Simulation summary

Crystal	Space group	System	Theory	Remark	Result
MoNbN2	P-6m2	neutral V_Nb center, 36-atom cell	DFT-PBEsol	doubtful	density of states within about 0.4 eV of the Fermi energy 0.442 states/eV per atom
AlN (aluminum nitride)	-	2D form	DFT-r2SCAN	-	electron affinity χ 2.09 eV